DFT results

RPBE//rev-vdW-DF2 gives the reaction Ru(C2H5)Cp(CO)2* → Ru(cyclo[CCHCHCHCH])(C2H5)(CO)2* + H* on Ru(0001) precovered with 10.1 O per nm² (1.59 nm² cell) (remark: any barrier to entering the layer is left out) an energy of the transition state relative to the gas-phase reactant of 1.82 eV.
rev-vdW-DF2 gives the reaction MoCp(CO)2(NO)* → MoCp(CO)(NO)* + CO* on Mo(110) precovered with 1.1 (Cp) per nm² (1.75 nm² cell) (remark: this method missed its lab check on clean surfaces' barriers; the barrier may be too high, as the path starts above the reactants' lowest state) an energy of the transition state relative to the gas-phase reactant of -5.48 eV.